DFT results

calcium copper oxide (CaCu2O4) (space group I41/amd) | r²SCAN+U+rVV10 | V/N 12.6 Å3/atom